DFT-r2SCAN run on rhombohedral LiZr₃C₂O₂ (R3̄m), wavelength: 633, thickness: 10 finished: a* (CIE 1976 L*a*b*) = 5, b* = 22, C* (CIE L*C*h) = 23, solar absorptance of a flat surface = 57 %, light transmittance τ_v of a layer of thickness 10 nm under daylight illumination = 49 %, energy width of the hyperbolic regime = 1.07 eV
DFT-PBEsol run on rhombohedral Li₅Mg₃Pd₅Ge₅ (R3m), wavelength: 532, thickness: 10 finished: a* (CIE 1976 L*a*b*) = -3, b* = 65, C* (CIE L*C*h) = 65, solar absorptance of a flat surface = 24 %, light transmittance τ_v of a layer of thickness 10 nm under daylight illumination = 73 %, energy width of the hyperbolic regime = 0.00 eV
r2SCAN+rVV10 run on orthorhombic HgTaS₂ (Pmc2₁), wavelength: 1200, thickness: 10 finished: a* (CIE 1976 L*a*b*) = 4, b* = -8, C* (CIE L*C*h) = 9, solar absorptance of a flat surface = 61 %, light transmittance τ_v of a layer of thickness 10 nm under daylight illumination = 70 %, energy width of the hyperbolic regime = 0.68 eV
r2SCAN+rVV10 run on hexagonal Li₂IrPt (P6̄m2), wavelength: 633, thickness: 10 finished: a* (CIE 1976 L*a*b*) = -1, b* = -6, C* (CIE L*C*h) = 6, solar absorptance of a flat surface = 39 %, T_vis (10 nm film) = 30 %, energy width of the hyperbolic regime = 1.37 eV
DFT-r2SCAN run on K2Pd2In (P4/nmm), wavelength: 633, thickness: 10 finished: a* (CIE 1976 L*a*b*) = 7, b* = 10, C* (CIE L*C*h) = 12, solar absorptance of a flat surface = 34 %, light transmittance τ_v of a layer of thickness 10 nm under daylight illumination = 70 %, energy width of the hyperbolic regime = 0.00 eV
r2SCAN+rVV10 run on triclinic RbW₄S₈ (P1̄), wavelength: 633, thickness: 10 finished: a* (CIE 1976 L*a*b*) = -3, b* = -3, C* (CIE L*C*h) = 4, solar absorptance of a flat surface = 73 %, light transmittance τ_v of a layer of thickness 10 nm under daylight illumination = 67 %, energy width of the hyperbolic regime = 0.31 eV
DFT-r2SCAN run on monoclinic Ba₅Ac₂Nb₁₆O₄₀ (Pm), wavelength: 555, thickness: 200 finished: a* (CIE 1976 L*a*b*) = 4, b* = 4, C* (CIE L*C*h) = 5, solar absorptance of a flat surface = 72 %, light transmittance τ_v of a layer of thickness 200 nm under daylight illumination = 3 %, energy width of the hyperbolic regime = 0.00 eV
DFT-r2SCAN run on trigonal Na₈Ga₂₆N₂₅ (P3m1), wavelength: 1064, thickness: 10 finished: a* (CIE 1976 L*a*b*) = 10, b* = -14, C* (CIE L*C*h) = 17, solar absorptance of a flat surface = 61 %, light transmittance τ_v of a layer of thickness 10 nm under daylight illumination = 91 %, energy width of the hyperbolic regime = 0.18 eV
DFT-r2SCAN run on orthorhombic RaAc₂Te₃S₃ (Pmmn), wavelength: 1064, thickness: 10 finished: a* (CIE 1976 L*a*b*) = -6, b* = 55, C* (CIE L*C*h) = 55, solar absorptance of a flat surface = 42 %, light transmittance τ_v of a layer of thickness 10 nm under daylight illumination = 89 %, energy width of the hyperbolic regime = 2.22 eV
DFT-PBEsol run on Li9Cu5Si5 (I-4), wavelength: 532, thickness: 10 finished: a* (CIE 1976 L*a*b*) = 2, b* = 75, C* (CIE L*C*h) = 75, solar absorptance of a flat surface = 24 %, light transmittance τ_v of a layer of thickness 10 nm under daylight illumination = 81 %, energy width of the hyperbolic regime = 0.00 eV
DFT-r2SCAN run on rhombohedral Li₃Lu₂Te₄ (R3̄m), wavelength: 633, thickness: 10 finished: a* (CIE 1976 L*a*b*) = 0.00, b* = -13, C* (CIE L*C*h) = 13, solar absorptance of a flat surface = 72 %, light transmittance τ_v of a layer of thickness 10 nm under daylight illumination = 84 %, energy width of the hyperbolic regime = 0.50 eV
DFT-r2SCAN run on BaCd4As3 (R-3m), wavelength: 1550, thickness: 10 finished: a* (CIE 1976 L*a*b*) = 2, b* = -10, C* (CIE L*C*h) = 10, solar absorptance of a flat surface = 60 %, light transmittance τ_v of a layer of thickness 10 nm under daylight illumination = 39 %, energy width of the hyperbolic regime = 0.26 eV
DFT-r2SCAN run on orthorhombic Ra₃Au (Immm), wavelength: 633, thickness: 10 finished: a* (CIE 1976 L*a*b*) = -2, b* = -2, C* (CIE L*C*h) = 3, solar absorptance of a flat surface = 40 %, light transmittance τ_v of a layer of thickness 10 nm under daylight illumination = 44 %, energy width of the hyperbolic regime = 0.00 eV
DFT-r2SCAN run on rhombohedral Li₂Sr₃Hf₈N₁₂ (R3̄m), wavelength: 633, thickness: 10 finished: a* (CIE 1976 L*a*b*) = 22, b* = -10, C* (CIE L*C*h) = 24, solar absorptance of a flat surface = 50 %, light transmittance τ_v of a layer of thickness 10 nm under daylight illumination = 85 %, energy width of the hyperbolic regime = 0.00 eV